Computed values

Within ωB97M-V/SMD//B3LYP-D4 with no outer waters, [Ba(C2H5O7P2)(H2O)6]⁻(aq) (distorted dodecahedral, singlet, ligand bound by 2 phosphoryl O, protonated at alcohol O and phosphoryl O; ligand, in any protonation state: 1-hydroxyethane-1,1-diphosphonate) is found to have a smallest Wiberg bond order of the Ba–O–P bonds to the ligand of 0.04, a maximum Ba–O_phosphoryl Wiberg bond order to the ligand of 0.06, a smallest Wiberg bond order among the Ba–OH2 bonds of 0.03 and a largest Ba–O(water) Wiberg bond index of 0.04.